Simulation summary

Q: What does OFR2 give for the (010) surface of ZrNiGe (space group Pnma) (7.7 Å film) (remark: doubtful: it includes the strain energy of another functional's geometry)?
A: The γ_surf is 2.25 J/m^2.

Q: What does DFT-HSE06 give for La3MnGa3Ge2(10-10) surface (space group P-62m) (6.2 Å thick layer) (remark: not the ground state; doubtful: it includes the strain energy of another functional's geometry)?
A: The γ_surf is 1.01 J/m^2.

Task: estimate the DFT-HSE06 result for Mg2LaInSi(100) surface (space group I4mm) (8.8 Å thick layer) (remark: doubtful: it includes the strain energy of another functional's geometry).
Answer: γ_surf 1.03 J/m^2

Q: What does DFT-HSE06 give for Zr2Co3Al(10-10) surface (space group P6_3/mmc) (8.7 Å thick layer) (remark: doubtful: it includes the strain energy of another functional's geometry)?
A: The γ_surf is 2.42 J/m^2.